Computed values

Q: What does DFT-PBE give for rock-salt magnesium sulphide (Fm-3m) ((001) biaxial strain, ε∥ = +2%, ε⊥ = 0)?
A: The direction-averaged hole mass mh (harmonic mean) is 0.528 m_0.

Q: What does PET-OMAD-S (machine-learned potential) give for orthorhombic magnesium germanium nitride (Pna21)?
A: The V/N is 11.8 Å³ per atom.

Q: What does DFT (LDA) give for MoNbS4 (P-6m2)?
A: The density of states within about 0.2 eV of the Fermi energy is 0.423 states/eV per atom.

Task: estimate the PBE+D3(BJ) result for trigonal MoS4Ti (P-3m1) (+3% equibiaxial strain in (0001)).
Answer: V/N 18.6 Å³ per atom

Task: estimate the PBE+D3(BJ) result for beta-gallium(II) selenide (+2% equibiaxial strain in (0001)).
Answer: ΔE vs. the undeformed cell 6.261 meV/atom and half-trace of the in-plane stress tensor (compression negative) 2.059 GPa

Q: What does PET-OMat-S (machine-learned potential) give for monoclinic NbTaW2 (C2/m) (ordered C2/m structure with 44% unlike-atom pairs)?
A: The formation energy from the elements is -0.04 eV/atom.

Task: estimate the DFT-r2SCAN result for trigonal In5N6Sc (P31m) (at the lattice parameters of In5AlN6).
Answer: mean nearest-neighbour distance 2.098 Å and average distance from the Sc site to its 4 nearest neighbors 2.066 Å

Task: estimate the AM05 result for rhombohedral MgO2Zn (R3m).
Answer: effective mass of electrons 0.24 m_0